First-principles data

According to SevenNet-0 (machine-learned potential), a neutral As-on-Te antisite (site 2 of 2) in La8AsP3Te4 (R-3m) (32-atom cell, from the pure elements) has an E$_f$ of 0.40 eV. According to DFT (PBEsol), a neutral calcium vacancy defect (VCa) in calcium copper germanide Ca$_2$Cu$_3$Ge (P6$_3$/mmc, No. 194) (36-atom cell, from the pure elements) has an E$_f$ of 1.28 eV.